When rhombohedral B6CaHfO18Sr6 (R-3) is calculated with r2SCANh, the ΔHf is -3.15 eV per atom.
When L21 Cu2ErIn is calculated with r2SCAN, the volumetric mass density is 9.75 g/cc, the formation energy with respect to competing phases is 32 meV atom⁻¹ and the DOS(EF) is 0.32 per eV per atom.
When BeCdGe2As4 (I-4) is calculated with HSE06, the calculated smallest direct gap is 1.11 eV.
When tetragonal Fe4Zn5 (I4/mmm) is calculated with r2SCAN+DMFT at 600 K with a fixed double counting, paramagnetic, with an assumed rate for phonons, the DMFT-calculated specific electrical resistance at 600 K is 157 μΩ-cm and the Seebeck coefficient S at T = 600 K from dynamical mean-field theory is -6.6 μV K⁻¹.
When tetragonal AgAlGeSe4 (I-4) is calculated with r2SCANh (remark: without LO-TO splitting), the highest Γ-point phonon frequency is 367 cm⁻¹.
We ran HSE06 on trigonal GeO8P2Zn (P3221) and found that its calculated smallest direct gap is 6.10 eV.
We ran r2SCAN on tetragonal F2OTi (P4/mmm) and found that its K0 is 145 GPa.
We ran r2SCAN on hexagonal CoGaTi (P-62m) and found that its V/N is 13.4 Å³/atom.